Computed values

1. SnLaMg (I4/mmm, no. 139), point defect V_Sn^×, 30-atom cell: LDA density of states within about 0.4 eV of the Fermi level 0.592 states/eV per atom
2. PbIr2Y5 (Fmmm, no. 69): PBEsol density of states within about 0.4 eV of the Fermi level 0.942 states/eV per atom
3. Th5Pb4 (P63/mcm), Sn substituting for Pb (8-fold site), 1 in 16: SCAN+rVV10 density of states within about 0.4 eV of the Fermi level 0.781 states/eV per atom
4. Sn4Pt3RhCa2 (P-4m2, no. 115): HSE06 density of states within about 0.4 eV of the Fermi level 0.362 states/eV per atom
5. InIr2Zr (I4/mmm, no. 139), point defect Al_In, 1 in 8: mBEEF density of states within about 0.4 eV of the Fermi level 0.244 states/eV per atom
6. Zn9Ru2La3 (C2/m, no. 12): vdW-DF3-opt2 density of states within about 0.4 eV of the Fermi level 0.645 states/eV per atom
7. AuPt5Ca6 (Immm, no. 71), point defect O_i^×, 24-atom cell: LDA density of states within about 0.4 eV of the Fermi level 0.252 states/eV per atom
8. LaPt4Al3 (R-3m), Zn substituting for Al (8-fold site), 1 in 21: HSE06 density of states within about 0.4 eV of the Fermi level 0.251 states/eV per atom
9. 1T-platinum ditelluride, point defect Ge_Te, 1 in 18: AM05 density of states within about 0.4 eV of the Fermi level 0.386 states/eV per atom
10. Cu4Nb4TaSi4 (I4/m, no. 87), point defect Zn_Cu, 1 in 8: HSE06 density of states within about 0.4 eV of the Fermi level 0.233 states/eV per atom
11. Ta3MoRu10Co2 (I4/mmm): r²SCAN density of states within about 0.4 eV of the Fermi level 1.015 states/eV per atom, energy of mixing from Ta2Ru5Co and Mo2Ru5Co in the P4/mmm structure -2.938 meV/atom
12. Al5CoTa (P4/mmm, no. 123), point defect V_Ta^×, 28-atom cell: r²SCAN density of states within about 0.4 eV of the Fermi level 0.360 states/eV per atom
13. AuPt9Rh2 (P4/mmm, no. 123), point defect Co_Rh, 1 in 4: r²SCAN density of states within about 0.4 eV of the Fermi level 1.308 states/eV per atom, spin polarisation near the Fermi level -3.79 %, net spin moment of the cell 6.336 μB, largest spin moment on one atom 2.340 μB
14. PtAuB2 (F222): HSE06 density of states within about 0.4 eV of the Fermi level 0.231 states/eV per atom
15. Nb2Ti3C4 (C2/m, no. 12), point defect B_C (next to 1 Nb and 5 Ti), 1 in 12: r2SCAN+rVV10 density of states within about 0.4 eV of the Fermi level 0.330 states/eV per atom
16. PdLaSi (P2_13, no. 198), point defect Ba_La, 25% Ba: r2SCAN+SOC (remark: doubtful: the average over energy may be far from the value at the Fermi level itself, and can even change the other way) density of states within about 0.4 eV of the Fermi level 0.515 states/eV per atom